Computed values

Task: estimate the r²SCAN+rVV10 result for a-C:H (9 at.% H, density 2.441 g/cm³) (remark: a learned potential made the glass).
Answer: Young's modulus 331 GPa, average coordination number 3.23, average bond length d_avg 1.460 Å, energy of formation ΔEf 0.533 eV/atom and p 3.6 GPa

Task: estimate the r²SCAN+rVV10 result for a-Si0.38C0.348N0.272:H (8 at.% H, density 2.768 g/cm³) (remark: a learned potential made the glass).
Answer: Young's modulus 246 GPa, average coordination number 3.55, average bond length d_avg 1.771 Å, energy of formation ΔEf -0.271 eV/atom and p -0.24 GPa

Task: estimate the r²SCAN+rVV10 result for a-B–C (5 at.% B and 95 at.% C, density 3.330 g/cm³) (remark: a learned potential made the glass).
Answer: Young's modulus 875 GPa, average coordination number 3.92, average bond length d_avg 1.533 Å, energy of formation ΔEf 0.569 eV/atom and p 17 GPa

Task: estimate the r²SCAN+rVV10 result for a-Si0.611C0.084N0.305:H (5 at.% H, density 2.353 g/cm³) (remark: a learned potential made the glass).
Answer: Young's modulus 135 GPa, average bond length d_avg 1.977 Å, energy of formation ΔEf -0.344 eV/atom and p -4.2 GPa